Computed values

crystal  symmetry  method  result
Cd2SiGeP3As  P1  HSE  Ge–neighbour distance averaged over the 4 closest atoms 2.360 Å
GeC7  Cm  r²SCAN  Ge–neighbour distance averaged over the 4 closest atoms 1.827 Å; C–neighbour distance averaged over the 4 closest atoms 1.654 Å
orthorhombic Si3Ge2C  Cmc21, orthorhombic  r²SCAN  Ge–neighbour distance averaged over the 4 closest atoms 2.388 Å
monoclinic ordered Sn0.25Ge0.75P  C2/m, monoclinic  r2SCAN+D3(BJ)  Ge–neighbour distance averaged over the 4 closest atoms 2.395 Å; Sn–neighbour distance averaged over the 4 closest atoms 2.521 Å